DFT results

Within transition-state theory on rev-vdW-DF2//r²SCAN+rVV10, the reaction BCl3 → BCl2* + Cl* (opening one of the surface's Si-O bonds) on dried non-crystalline SiO2 featuring exposed, strained Si sites and free OH groups at an areal density of 1.4 nm⁻² (1.45 nm² periodic slab, gas held at 10 Pa) (remark: this method missed its lab check on sticking probabilities; one patch of a glass that a learned potential made; the product can fall back, so it assumes a further step that takes 1 s; the slab has a lower form) is found to have a log10 of the net rate per site in s⁻¹, ignoring competing reactions (150 °C) of 2.5, a log10 of the net rate per site in s⁻¹, ignoring competing reactions (250 °C) of 2.0, a log10 of the net rate per site in s⁻¹, ignoring competing reactions (350 °C) of 0.1 and a log10 of the net rate per site in s⁻¹, ignoring competing reactions (450 °C) of -1.6.